* pristine RuAl(110), ordered monolayer of the amine C6H7N (R-NH2 → RNH2*, R = phenyl), surface density 3.99 molecules per nm², 2 in each cell: BEEF-vdW on rev-vdW-DF2 geometries (remark: this kind of calculation missed its lab check; r2SCAN+rVV10's magnetism here may be an artefact; such changes were mostly too negative) work function difference (coated minus uncoated) -1.84 eV
* pristine ZrN(100), ordered monolayer of the amine C4H11N (R-NH2 → RNH2*, R = butyl), surface density 3.82 molecules per nm², 2 in each cell: optB88-vdW on rev-vdW-DF2 geometries (remark: this kind of calculation missed its lab check; such changes were mostly too negative; noisy by about 0.05 eV; its size may be too small, as electrons can leak through the layer) work function difference (coated minus uncoated) -0.98 eV
* clean Nb(110), ordered monolayer of the amine C4H11N (R-NH2 → RNH2*, R = butyl), surface density 3.72 molecules per nm², 2 in each cell: optB88-vdW on rev-vdW-DF2 geometries (remark: this kind of calculation missed its lab check; such changes were mostly too negative; noisy by about 0.05 eV) work function difference (coated minus uncoated) -2.35 eV
* bare θ-TaN(0001), ending in Ta, ordered monolayer of the thiol C4H10S (R-SH → RS* + ½ H2, R = butyl), 4.48 molecules per nm², 1 per cell: r2SCAN+rVV10 on rev-vdW-DF2 geometries (remark: this kind of calculation missed its lab check; such changes were mostly too negative) work function difference (coated minus uncoated) -2.09 eV
* clean Re(0001), ordered monolayer of the phosphonic acid C6H7O3P (R-PO(OH)2 → RPO3H* + ½ H2, R = phenyl), surface density 4.36 molecules per nm², 2 in each cell: optB88-vdW on rev-vdW-DF2 geometries (remark: this kind of calculation missed its lab check; such changes were mostly too negative; noisy by about 0.05 eV) work function difference (coated minus uncoated) -2.65 eV
* bare NiAl(110), ordered monolayer of the carboxylic acid C7HF5O2 (R-COOH → RCOO* + ½ H2, R = pentafluorophenyl), 2.89 molecules per nm², 1 per cell: rev-vdW-DF2 (remark: this kind of calculation missed its lab check; such changes were mostly too negative) work function difference (coated minus uncoated) -0.31 eV
* bare rutile TiO2(110), ordered monolayer of the phosphonic acid C11H23O3P (R-PO(OH)2 → RPO3H* + H*, R = undec-10-enyl, H* on a surface anion), 2.61 molecules per nm², 1 per cell: optB88-vdW on rev-vdW-DF2 geometries (remark: this kind of calculation missed its lab check; sensitive to the slab's thickness; such changes were mostly too negative) change in work function after coating, taken as the vacuum-level step with band bending neglected -1.02 eV
* clean Ir(111), ordered monolayer of the alcohol C10H5F17O (R-OH → RO* + ½ H2, R = 1H,1H,2H,2H-perfluorodecyl), surface density 3.14 molecules per nm², 2 in each cell: optB88-vdW on rev-vdW-DF2 geometries (remark: this kind of calculation missed its lab check; such changes were mostly too negative; noisy by about 0.05 eV) work function difference (coated minus uncoated) 0.05 eV